| crystal | space group | system | theory | theoretical width of the largest electronic gap close to EF [eV] | theoretical E_LUMO − E_HOMO [eV] |
|---|---|---|---|---|---|
| MgZnGe2O6 | R3, no. 146 | neutral zinc vacancy, 40-atom simulation cell | PBEsol | 3.136 | 0.000 |
| ZnCdC2O6 | R-3, no. 148 | - | PBE | 3.057 | 3.057 |
| B12AsP | R3m, no. 160 | neutral boron antisite on the phosphorus site, 56-atom simulation cell | PBEsol | 2.232 | 0.000 |
| In4TeSe2S | P3m1, no. 156 | neutral sulfur antisite on the tellurium site, 32-atom simulation cell | HSE06@PBE | 0.873 | 0.873 |